Computed values

- MgTiPd2Ga2 (#164): r2SCAN EFG tensor eigenvalue V_zz for Ga 12.1 ×10²¹ V/m², (V_xx − V_yy)/V_zz at the Ga site 0.00, unsigned quadrupole coupling constant (QCC) of Ga 50.2 MHz, highest zero-field quadrupole resonance frequency of the Ga nuclei 25.1 MHz
- Sc4CoRh2Au (#166): r2SCAN average net Bader charge per Sc atom 1.56 e, average net Bader charge per Co atom -1.07 e, average net Bader charge per Rh atom -1.75 e, average net Bader charge per Au atom -1.67 e
- FeNi3 (#65): r2SCAN electron occupation of the 3d subshell per iron atom 6.6, E_F-referenced center of mass of the occupied Fe 3d partial DOS -3.43 eV, electron occupation of the 3d subshell per nickel atom 8.8, E_F-referenced center of mass of the occupied Ni 3d partial DOS -2.42 eV
- TlNdBr4 (#15): r²SCAN+rVV10 shifted to the HSE06 gap n (λ = 589 nm, E at 24° to c) 1.92, refractive index at 589 nm in a direction 48° from the a axis 1.97, refractive index for 589 nm light polarised parallel to the b-axis 2.02